At the r2SCAN and HSE06 level, SrAgF4 (C2/m) shows a clamped-ion dielectric permittivity ε(∞) of 2.51, a lattice contribution to the static dielectric constant of 3.79, a RI of 1.58, a Δn of 0.214, a sub-gap reflectivity R of 0.051 and an electronic polarizability α$_e$ of 7.41 Å³ per formula unit.